First-principles data

* Y2NiAg (space group Amm2, no. 38), +2.25% shear strain between [001] and [100]: HSE06 (remark: without LO-TO splitting) highest phonon wavenumber at q = 0 (without LO–TO splitting) 190 cm^-1
* Heusler ZrPd2Al (space group Fm-3m, no. 225): HSE06 (remark: without LO-TO splitting) highest phonon wavenumber at q = 0 (without LO–TO splitting) 241 cm^-1
* Cu4LiI5 (space group R-3m, no. 166): PBEsol (remark: without LO-TO splitting) highest phonon wavenumber at q = 0 (without LO–TO splitting) 280 cm^-1
* In3NAs2 (space group P3m1, no. 156), -1% biaxial strain in the (10-10) plane: r2SCAN (remark: without LO-TO splitting) highest phonon wavenumber at q = 0 (without LO–TO splitting) 502 cm^-1